- orthorhombic Pd₇Se₄ (space group P2₁2₁2), (0 0 1)-oriented surface: r²SCAN+rVV10 surface energy 1.09 J/m2
- rhombohedral Mg₂RhCu₃ (space group R3̄m), (0001)-oriented surface: r2SCAN meta-GGA surface energy 1.42 J/m2
- orthorhombic BaCu₃Al₂ (space group Cmmm), (1 3 1)-oriented surface: r2SCAN meta-GGA (remark: perhaps lowered by a distortion) surface energy 0.82 J/m2
- PmAg4Cd (space group F-43m), (100) surface: r2SCAN meta-GGA surface energy 1.09 J/m2
- monoclinic Cu₂Ga₂TeS₃ (space group C2), (1 1 0)-oriented surface: r2SCAN meta-GGA surface energy 0.46 J/m2
- orthorhombic KNd₂CuS₄ (space group Cmcm), (0 1 1)-oriented surface: r2SCAN meta-GGA surface energy 0.63 J/m2
- triclinic Bi₁₂In₃WO₂₈ (space group P1), (0 1 0)-oriented surface: r2SCAN meta-GGA surface energy 0.56 J/m2
- orthorhombic SmBi₃O₄Cl₄ (space group Pmm2), (0 1 1)-oriented surface: r2SCAN meta-GGA surface energy 0.52 J/m2
- Cu2ZnSiTe2S2 (space group Fmm2), (111) surface: r²SCAN+rVV10 surface energy 0.46 J/m2
- tetragonal HfZrO₄ (space group P4̄m2), (1 0 2)-oriented surface: r2SCAN meta-GGA surface energy 1.31 J/m2
- LiCdGe (space group P21/c), (010) surface: r2SCAN meta-GGA surface energy 0.56 J/m2
- rhombohedral NaSmTe₂ (space group R3̄m), (101̄4)-oriented surface: r²SCAN+rVV10 surface energy 0.45 J/m2
- orthorhombic TaTe₅ (space group Cmcm), (0 2 1)-oriented surface: r²SCAN+D4 surface energy 0.18 J/m2
- monoclinic Ti₄Ge₃Si (space group P2₁/m), (1 0 0)-oriented surface: r2SCAN meta-GGA surface energy 1.49 J/m2
- ZrNi4As2 (space group P42/mnm), (201) surface: r²SCAN+rVV10 surface energy 1.93 J/m2
- rhombohedral InGe₆Se₈ (space group R3̄), (0001)-oriented surface: r²SCAN+rVV10 surface energy 0.18 J/m2
- monoclinic Zr₂NiCu (space group P2₁/m), (0 1 2)-oriented surface, without spin polarization: r2SCAN meta-GGA surface energy 1.78 J/m2
- SrMg5 (space group P6/mmm), (21-30) surface: r2SCAN meta-GGA surface energy 0.74 J/m2
- hexagonal W₂Ni₃Si (space group P6₃/mmc), (101̄2)-oriented surface: r2SCAN meta-GGA surface energy 3.21 J/m2
- Pr2NiIr3 (space group R-3m), (01-12) surface, no spin: r2SCAN meta-GGA surface energy 1.66 J/m2
- orthorhombic Ba₈CdZn₁₅O₂₄ (space group Fmm2), (1 1 1)-oriented surface: r2SCAN meta-GGA surface energy 0.91 J/m2
- α-BiTaO₄, (0 1 0)-oriented surface, different surface termination: r2SCAN meta-GGA (remark: may be polar) surface energy 1.56 J/m2
- orthorhombic Tl₂PbSb (space group Pbcm), (2 3 0)-oriented surface: r²SCAN+rVV10 (remark: perhaps lowered by a distortion) surface energy 0.43 J/m2
- trigonal MgNbBr₆ (space group P3̄1c), (112̄4)-oriented surface: r²SCAN+rVV10 surface energy 0.23 J/m2
- tetragonal YPt₃Ge (space group P4mm), (0 0 1)-oriented surface: r²SCAN+rVV10 surface energy 1.48 J/m2
- orthorhombic ZrNbGe (space group Pnma), (1 0 2)-oriented surface: r2SCAN meta-GGA surface energy 2.26 J/m2
- cubic PbTiO3 (space group Pm-3m), (210) surface: r²SCAN+rVV10 surface energy 1.16 J/m2
- Tl2ThSe3 (space group P21/m), (100) surface: r²SCAN+rVV10 surface energy 0.25 J/m2
- monoclinic Sr₇CaTa₁₆O₄₈ (space group Cm), (0 1 0)-oriented surface: r2SCAN meta-GGA surface energy 1.16 J/m2
- tetragonal Be₂SnSiAs₄ (space group I4̄), (1 1 4)-oriented surface: r²SCAN+rVV10 (remark: may be polar) surface energy 1.12 J/m2
- triclinic AgCd₁₅Be₈O₂₄ (space group P1), (0 1 0)-oriented surface: r2SCAN meta-GGA (remark: may be polar) surface energy 0.93 J/m2
- triclinic VSe₅ (space group P1̄), (0 1 1)-oriented surface: r²SCAN+rVV10 surface energy 0.17 J/m2